Calculations on substitutional Ga in cubic diamond (carbon) with hybrid DFT (HSE06) yield a closest gallium–carbon distance, charge state +1 of 1.77 angstrom, a magnitude of the Ga displacement from its lattice site for defect charge +1 of 0.04 angstrom, a closest gallium–carbon distance, charge state 0 of 1.76 angstrom and a magnitude of the Ga displacement from its lattice site for defect charge 0 of 0.04 angstrom.